Computed values

formula  symmetry  system  theory  remark  result
amorphous InGaO_x (In/Ga = 3/1)  -  O atom (of a hydroxyl; neighbours In at 2.08 Å (which has 5 O), In at 2.24 Å (6 O); H at 0.990 Å; 0.99 Å from the defect) at interstitial H (charge -1; as a hydroxyl; nearest metals In at 2.6 Å, In at 2.6 Å, In at 3.0 Å, In at 3.0 Å and Ga at 3.2 Å)  r²SCAN ΔSCF  a learned potential made the glass; it may ionize in a larger cell; metals trap two of the electrons, and in HSE06 such forms are almost never as stable as charge +1; includes a lasting rearrangement of the glass; without the cell's charged background, about 0.2 eV higher per unit of positive charge  core-level O 1s binding-energy shift (relative to its element's mean in the defect-free film) 0.89 eV
zinc(II) oxide (ZnO)  P63mc, No. 186  wurtzite, under a constant hydrostatic tensile stress of 2 GPa  RPBE  -  lattice constant a 3.340 Å; lattice constant c 5.389 Å
monolayer of PbSe isostructural with SnS  -  high-symmetry nonpolar form, at the FE lattice parameters  LDA  not checked against measurements; it has no polar well  energy relative to the polar form 0.00 meV per 4-atom cell
the reaction SiFI2* → SiFI* + I* on Si/Ti-terminated C54-TiSi2(131) (axes a < b < c)  -  -  rev-vdW-DF2  -  magnitude of the transition state's imaginary frequency (rigid slab) 65 cm-1
α-cristobalite SiO2(101) with single silanols (one OH per surface Si) at 4.9 per nm²  -  reaction O-VOCl2* + H2O → O-VCl2(OH)2* (addition across a double bond; following O-H* + VOCl3 → O-VOCl2* + HCl; the grafted V is bonded to one O of the surface), 1.63 nm² surface cell  r²SCAN+rVV10  not checked against measurements  activation barrier (from the adsorbed state) 1.06 eV; transition-state energy (relative to the separated reactants) 0.32 eV; reverse barrier 0.03 eV
the reaction Al(N(CH3)2)(iPr-amd)* → Al(iPr-amd)* + N(CH3)2* on Al/Cu-terminated θ-CuAl2(101)  -  iPr-amd: N,N'-diisopropylacetamidinate  rev-vdW-DF2  this method missed its lab check  activation barrier from the adsorbed reactant 0.79 eV
amorphous InGaO_x (In/Ga = 1/2)  -  O atom (neighbours Ga at 1.90 Å (which has 4 O), Ga at 2.02 Å (6 O), In at 2.08 Å (5 O), In at 2.49 Å (6 O)), defect-free, melt-quenched sample 6, broadened by 1 eV, energy scale aligned to the experimental peak of ZnO  LAK with a full core hole on r²SCAN geometries  not checked against measurements; a learned potential made the glass  peak cross-section of the O K-edge absorption (1st of 3 peaks) 1.17 Mb; peak cross-section of the O K-edge absorption (2nd of 3 peaks) 0.78 Mb; peak cross-section of the O K-edge absorption (3rd of 3 peaks) 0.84 Mb
a single Mn adatom on Pt(111) under 1.5% of biaxial tension  -  -  transition-state theory on r²SCAN+rVV10 with PBEsol's prefactor  not checked against measurements; the slab's magnetism may be an artefact; only a scale, as the barrier is under 3 kT  rate per path of hopping in the easiest direction (400 °C) 2e+11 s⁻¹
gas-phase oxidative addition RhCp + Cl2 → RhCpCl2  -  -  r²SCAN-D4//ωB97X-D3(BJ)  the same calculation in ωB97M-V missed its lab check on transition metals' reaction enthalpies  reaction enthalpy at 298 K -485.8 kJ/mol
pristine Mo(110)  -  band of the antisymmetric W-F stretch of F bonded to Mo and W (2 modes per cell) at the reacting site after the step WF6 → WF5* + F*, cell area 1.1 nm²  r²SCAN+rVV10  such values missed their lab check in r2SCAN+rVV10; the product may have lower forms  harmonic wavenumber (intensity-weighted mean) 508 cm-1
a-InGaZnO4 cooled at a rate of 270 × 10¹² K/s  -  O atom (neighbours Ga at 1.88 Å (which has 4 O), Ga at 2.04 Å (5 O), In at 2.22 Å (6 O), In at 2.49 Å (5 O)), defect-free melt-quenched model 5, after rearrangement to a lower-energy configuration, 1 eV broadening, energies calibrated against the measured peak of ZnO  r²SCAN with half a core hole  such values missed their lab check; a learned potential made the glass  onset of the O K-edge absorption (where the cross-section reaches 0.25 Mb) 531.80 eV; centroid of the O K-edge absorption (over 528 to 548 eV) 538.77 eV; peak energy of the O K-edge absorption (1st of 3 peaks) 534.3 eV; peak energy of the O K-edge absorption (2nd of 3 peaks) 536.3 eV; peak energy of the O K-edge absorption (3rd of 3 peaks) 541.3 eV
indium(III) phosphide (InP)  -  substitutional ruthenium on the indium site, total spin moment of 1 μB in the 0 charge state and 2 μB in the -1 charge state  HISS + one-dimensional multiphonon theory with HSE06 coupling  from an extrapolated curve; other routes probably dominate; such values missed their lab check badly, and real capture can be far faster  direct multiphonon capture cross-section at 300 K (electron capture at charge 0) 5.7e-20 cm²
Mn_4 on TiN(111):O, with O in all sites of the next N layer  -  most favorable adsorption geometry found, cluster unreacted with the surface  RPBE  the same calculation in r2SCAN+rVV10 missed its lab check; an idealized termination  binding energy per atom against isolated adatoms (positive if bound) -0.13 eV; energy to detach one atom as an isolated adatom -0.20 eV; binding energy per atom against free atoms (positive if bound) 1.95 eV; energy to split into adsorbed clusters of 2 and 2 atoms 0.20 eV
Si–O bond scission in Si(OH)F2-OSi(OH)3, a molecular model of SiO2, via acidic hydrolysis with H3O⁺ in water  -  1 M etchant, 3 more waters treated explicitly, associative channel  ωB97M-V/SMD//B3LYP-D4  this method missed its lab check; probably too high, as the hydronium must stay beside the bond  electronic energy of the third transition state relative to the separated reactants (H transfer) 6.5 kJ/mol
amorphous Si3N4 terminated with 4.3 F atoms and 4.3 NH groups per nm²  -  etch step (*N)2(*NH)SiF + HF(g) → (*N)(*NH)SiF2 + *NH (HF breaking the Si-N back bond (to *N)), cleavage of the 1.80 Å bond of the Si initially coordinated by F at 1.59 Å and N at 1.69, 1.80 and 1.84 Å, cell area 1.16 nm²  HSE06-D3(BJ)//r²SCAN+rVV10  one patch of a glass that a learned potential made; one site of one small amorphous model; the surface is metastable, as it has a lower form  calculated gap of the thin slab with its surface states (before the step) 4.96 eV; highest occupied level of the slab (before the step, relative to vacuum) -6.93 eV; lowest unoccupied level of the slab (before the step, relative to vacuum) -1.96 eV; calculated gap of the thin slab with its surface states (at the transition state) 5.01 eV
silicon (Si)  -  sodium interstitial defect next to carbon on a lattice site, total spin moment of 1 μB in the 0 charge state and 0 μB in the -1 charge state  DD-r²SCAN  one charge is never the lowest (negative U); the pair isn't bound at some charges; such barriers missed their lab check, and real ones can be far lower  classical capture barrier from the configuration-coordinate curves (electron capture at charge 0) 0.09 eV; Marcus capture barrier (electron capture at charge 0) 0.05 eV; Marcus capture barrier (hole capture at charge -1) 0.46 eV
cubic Y2O3  Ia-3  Ni on Y's site, charge -2, spin 1/2, on the Y site with 6 O at a mean 2.28 Å, about C1 symmetry, nucleus: Ni with 3 O at 2.01 to 2.06 Å, part of the defect and with the most spin  DD-PBE0 on HSE06 geometries  transition-metal guests' couplings missed their lab check; much of the isotropic part may be the PAW potential's error; the orbital term is left out, and may be large  isotropic ⁶¹Ni hyperfine coupling a 154 MHz
bilayer of α-In2Se3-type In2Te3 (fourfold side up) on α-In2Se3-type In2Te3 (fourfold side down) midway between AbBcA BcAaB and AbBcA CaBbC stacking  -  atomic planes listed from the bottom, A/B/C for anions and a/b/c for cations  HSE06-D3(BJ) on r²SCAN+rVV10 geometries  not checked against measurements; a layer's own planes slip at some shifts, so it may keep its form only by symmetry; sensitive to the layer spacing, which this method didn't relax  energy relative to AbBcA BcAaB stacking 63.63 meV per unit cell
cobalt aluminide (CoAl)  Pm-3m, No. 221  [221] tensile deformation with full transverse and shear relaxation  r2SCAN  run without spin, though a magnetic state lies lower at the highest stress  volume change (at 15% tensile strain) 9.4 %
Ge–N bond cleavage in GeF3-NH2 (a cluster model of an oxidized germanium nitride surface) by HF in aqueous solution  -  1 M etchant, 3 more waters treated explicitly, associative channel  DLPNO-CCSD(T)/CBS//B3LYP-D4 plus ωB97M-V/SMD solvation  this method missed its lab check  Gibbs energy barrier at 25 °C (largest rise from the reactants or any minimum reached first) 93.4 kJ/mol; log10 of the Eyring rate per bond in s⁻¹ (25 °C, 1 mol/L of etchant) -3.6
α-aluminium fluoride  -  manganese interstitial defect, using elemental reference phases for the atomic chemical potentials  HSE06  a lower state may be missing; a hybrid suits this metal reservoir poorly; not checked against measurements  formation energy with Fermi level in mid gap 0.16 eV; most stable charge with Fermi level in mid gap 2 e; formation energy with Fermi level at valence band top (charge +2) -10.39 eV; formation energy with Fermi level at valence band top (charge +1) -2.60 eV
In-Ga-Zn oxide (amorphous, 4:1:1 metal atomic ratio)  -  O atom (bonded to 3 In and 1 Zn; 3.38 Å from the defect) at interstitial H (charge -1; as H on metal; nearest metals Ga at 1.6 Å, In at 2.0 Å, In at 3.1 Å, In at 3.3 Å and In at 3.4 Å)  r2SCAN  such values missed their lab check; a learned potential made the glass; usually not the lowest form at this charge; includes a lasting rearrangement of the glass  quadrupole coupling C_Q of ¹⁷O -2.38 MHz; field-gradient asymmetry η 0.22
Mo2C  Pbcn  Cl trapped at a vacancy of Mo, Cl next to 3 Mo and 4 C, host C displaced off the lattice sites  r2SCAN  not checked against measurements; the lowest interstitial has a host atom off its site, which may take a high barrier to reach; in the undisturbed crystal it would dissolve less, bind to vacancies more strongly and perhaps move faster  binding energy of interstitial Cl to the vacancy (positive if they attract, without zero-point energy) 4.01 eV; binding energy of interstitial Cl to the vacancy (positive if they attract, with zero-point energy) 4.01 eV
clean (110) surface of GaAs  -  recoil ejection of As from the surface, kick 50° from the outward normal at a random open azimuth to the outermost As, which has 3 As-Ga bonds to the surface, 1.35 nm² cell at 0 K  r²SCAN molecular dynamics  not checked against measurements; it probably has to squeeze past another atom; a weaker kick sends it skimming sideways, and might free it in the end  threshold recoil energy 9.80 eV; ratio of the threshold recoil energy to the frozen-atom removal energy 1.70